BH3* → BH2* + H* on Mo(321) already carrying 7.2 × 10¹⁴ Br adatoms/cm², supercell area of 1.11 nm²
functional: harmonic transition-state theory on RPBE//rev-vdW-DF2
log10(k_f/s⁻¹) at 200 °C: 13.0
log10(k_f/s⁻¹) at 300 °C: 13.0
log10(k_f/s⁻¹) at 400 °C: 13.1
lg(k_rev/s⁻¹) at 300 °C, site-normalised, unit coverages: 7.9